Simulation summary

| Formula | Space group | Case | Method | Bulk modulus [GPa] |
|---|---|---|---|---|
| hexagonal CuCNTe | P6_3mc | - | PBEsol | 43 |
| tetragonal ZnPtY2 | P4/mmm | on the lattice of Y2NiZn | HSE06 | 100 |